Computed values

compound; case; theory; remark; shortest Sn-Mo distance from the solute [Å]; shortest Sn-C distance from the solute [Å]; Bader charge of the Sn solute [e]; Hirshfeld magnetic moment of the Sn solute [μB]; Voronoi volume of the Sn solute [Å³]
Sn at the coincidence interface between Mo(110) and bilayer graphene; most stable site, solute coverage 1 atom/1.12 nm², coincidence of 16:22 surface cells, twist angle 6.2°, in-plane strain in graphene of -0.1% and -2.6%; r2SCAN+rVV10; an idealized interface, with no sites tried inside the graphene; 2.78; 3.14; -0.14; 0.00; 18.0